According to revTPSS, monoclinic Cs2InSb (P21/m) has a hole effective mass (harmonic mean over directions) of 1.222 m₀.
According to r2SCAN+rVV10, tetragonal urea (CH4N2O) (at 2 GPa) has a hole effective mass (harmonic mean over directions) of 4.330 m₀.
According to LDA, monoclinic Li2S4ScY (P2/m) has a hole effective mass (harmonic mean over directions) of 0.686 m₀.
According to LDA, monoclinic CaKO4P (P21/c) (remark: doubtful) has a hole effective mass (harmonic mean over directions) of 5.974 m₀.
According to AM05, orthorhombic BaNaTe3Y (Cmcm) has a hole effective mass (harmonic mean over directions) of 0.362 m₀.
According to GAM, Li2ZnSiO4 (C2/m) has a hole effective mass (harmonic mean over directions) of 1.340 m₀.
At the PBEsol level, trigonal BrCuITl (P3m1) (remark: doubtful) shows a hole effective mass (harmonic mean over directions) of 0.622 m₀.
At the LDA level, trigonal Al4As3In2P3 (P3m1) (+1.5% biaxial strain in the (0001) plane) shows a hole effective mass (harmonic mean over directions) of 0.218 m₀.
According to LDA, hexagonal lithium iodate (+2% uniaxial strain along [0001]) has a hole effective mass (harmonic mean over directions) of 6.098 m₀, a strain-induced change in total energy of 0.940 meV/atom and a uniaxial tensile stress (negative in compression) of 1.247 GPa.
At the mTASK level, rhombohedral Li2NaRh3S6 (R-3) (+1.6% uniaxial strain along [0001], other dimensions held) shows a hole effective mass (harmonic mean over directions) of 1.238 m₀.
At the mBJ level, orthorhombic GaO8Pb4Ta (Cmmm) shows a hole effective mass (harmonic mean over directions) of 0.695 m₀.
At the r2SCAN level, tetragonal Br5Cs2Sc (P4/mmm) (remark: doubtful) shows a hole effective mass (harmonic mean over directions) of 1.323 m₀.